At the N12-SX level, a free-standing 2D crystal of NiCuC4N4 (remark: doubtful) shows a calculated widest gap near the Fermi level of 4.459 eV. According to HSE06, Pb5S2Te3 (C2/m) has a calculated widest gap near the Fermi level of 1.007 eV and a calculated gap between filled and empty levels of 1.007 eV. According to r2SCAN0, Pt5S4Se5Te (P3m1, No. 156) (remark: doubtful: the k-points may have missed a band edge, or a crossing of bands) has a calculated widest gap near the Fermi level of 1.041 eV and a calculated gap between filled and empty levels of 1.041 eV. At the r2SCAN0 level, Cd6HgS3Te4 (R3m, No. 160) shows a calculated widest gap near the Fermi level of 1.270 eV and a calculated gap between filled and empty levels of 1.270 eV.